{"formula": "K4P2O7", "sg": "Amm2", "xc": "DFT (r2SCAN)", "V/N [Å^3/atom]": 17.4}